[DFT-PBEsol] Zn₂SSe [P4̄m2], neutral Se antisite on the S site (Se_S), biaxially strained by -0.8% in the (001) plane, cell of 32 atoms: mean radial shift ⟨Δr⟩ of the defect's first neighbours (negative if inward) = 0.091 Å, maximum displacement of a host atom from its unrelaxed position = 0.091 Å
[DFT-PBE] GaAl₂ [Immm]: cell length a = 2.927 Å, length of lattice vector b = 4.117 Å, c-axis lattice parameter = 8.570 Å, mass density = 3.978 g/cm³, average nearest-neighbor distance = 2.843 Å, minimum distance between any two atoms = 2.843 Å
[DFT-PBE] (112̄0)-oriented PbSnSSe surface [R3m], 6.4 Å thick film: average nearest-neighbor distance = 2.652 Å, film thickness measured between the outermost atomic centers = 4.182 Å, minimum distance between any two atoms = 2.537 Å
[DFT (r2SCAN)] PtPdSi [I-4m2], (100) surface, 6.0 Å film: average nearest-neighbor distance = 2.415 Å, film thickness measured between the outermost atomic centers = 3.981 Å, minimum distance between any two atoms = 2.405 Å
[DFT (LDA)] GeSb2Te4 [R3m], sheet, 1 layer (remark: doubtful): IP = 4.7 eV
[DFT-PBE] (112̄0)-oriented GaAlP₂ surface [P3m1], 7.7 Å thick film: IP = 5.7 eV
[HSE06@PBE] Ga₄Se₃S [P3m1]: calculated largest energy gap near the Fermi level = 1.693 eV, calculated energy of the lowest unoccupied state relative to the highest occupied state = 1.693 eV
[DFT (r2SCAN)] LuCoGa₅ [P4/mmm]: average DOS within approximately ±0.4 eV of the Fermi level = 0.283 states/eV per atom